Computed values

## Cd3HgZn4Se8 in R3m
PET-OMat-S (machine-learned potential) results
lowest ω_opt(Γ) (< 0 if imaginary): 18.11 cm^-1